{"formula": "zirconium(IV) oxide (ZrO2)", "sg": "P2_1/c", "case": "lattice parameters set to TiO2 values", "measured": "unstrained ZrO2 (phase not stated): static permittivity 25", "xc": "PBEsol", "static εr": 16}